First-principles data

At the DFT (r2SCAN) level, Ni8Pd3As4 (Fm-3m) shows a magnetic moment per atom of 0.00 μB/atom.